DFT results

With r2SCAN, we obtain for CaFeCoP2 in I-4m2, #119 an energy of formation of -0.79 eV/atom.
Calculations on C8H16Au2N8Pt in P-1, #2 with r2SCAN+rVV10 shifted to the HSE06 gap yield a calculated onset above band gap of 0.03 eV, an onset of direct absorption at 10 per μm of 2.78 eV, a direct absorption at 589 nm of 0.00 per μm and an efficiency of an ideal solar cell 0.5 μm thick by direct absorption of 7.7 %.
With r2SCAN + SOC, we obtain for HfTiMnCo in P4mm an orbital moments (spins along a, Mn) of 0.000 μB and an orbital moments (spins along a, Co) of 0.042 μB.
Calculations on La3MgPd8 in R3m, #160 with r2SCAN yield an interband ε2 (0.5 eV) of 68, an interband ε2 (0.75 eV) of 52, an interband ε2 (1 eV) of 39, an interband ε2 (1.25 eV) of 28, an interband ε2 (1.5 eV) of 28 and an interband ε2 (2 eV) of 17.
With r2SCAN, we obtain for La5PtIn2 in Pbam, #55 an energy of formation of -0.68 eV/atom.
With r2SCAN+rVV10, we obtain for ThTeS in Pnma, #62 a volume of 26.3 Å³/atom.
With r2SCAN, we obtain for Sr5Ge3F in I4/mcm, #140 a mean Bader basin volume (Sr) of 21.6 Å³, a mean Bader basin volume (Ge) of 45.3 Å³ and a mean Bader basin volume (F) of 15.8 Å³.
With r2SCAN, we obtain for Hf9InAl2 in P4/mmm a permittivity at 633 nm (ε1) of -0.83 and a permittivity at 633 nm (ε2) of 30.
With r2SCAN, we obtain for ScRh3In2 in Cmmm, #65 an electrons per atom (filled shells, Sc 3d) of 1.7, a band centre from the Fermi level (filled shells, Sc 3d) of -2.74 eV, an electrons per atom (filled shells, Rh 4d) of 8.5, a band centre from the Fermi level (filled shells, Rh 4d) of -2.51 eV, an electrons per atom (filled shells, In 5s) of 1.0 and a band centre from the Fermi level (filled shells, In 5s) of -6.79 eV.
Calculations on Cs3YAc2O6 in C2/m, #12 with r2SCAN yield a volume of 21.3 Å³/atom.
Calculations on Y6PSe2S3 in C2/m with r2SCAN yield an interband ε2 (3 eV) of 1.8 and an interband ε2 (5 eV) of 5.7.
Calculations on Pb2UF8 in I4/mmm, #139 with r2SCAN+U shifted to the HSE06 gap yield an onset of direct absorption at 1 per μm of 5.48 eV, a calculated onset above band gap of 2.22 eV, an onset of direct absorption at 10 per μm of 6.83 eV, a direct absorption at 589 nm of 0.00 per μm and an efficiency of an ideal solar cell 0.5 μm thick by direct absorption of 0.2 %.
Calculations on Yb(BH4)2 in Fddd with r2SCAN + SOC yield a valence spin splitting of 0.00 meV, a valence spin splitting coefficient α of 0.00 eV Å, a conduction spin splitting of 0.00 meV and a conduction spin splitting coefficient α of 0.00 eV Å.
With r2SCAN+U+rVV10, we obtain for TlMnFe2Br8 in Cm, #8 a volume of 31.0 Å³/atom.
Calculations on Sc6C2PSe3 in C2/m with r2SCAN yield an electrons per atom (filled shells, Sc 3d) of 1.8, a band centre from the Fermi level (filled shells, Sc 3d) of -3.24 eV, an electrons per atom (filled shells, C 2p) of 3.6, a band centre from the Fermi level (filled shells, C 2p) of -2.32 eV, an electrons per atom (filled shells, P 3p) of 4.1 and a band centre from the Fermi level (filled shells, P 3p) of -3.30 eV.
Calculations on TlAc2OsO8 in P-1, #2 with HSE06 yield a sizes of the largest moments within atomic spheres (Os) of 0.39 μB.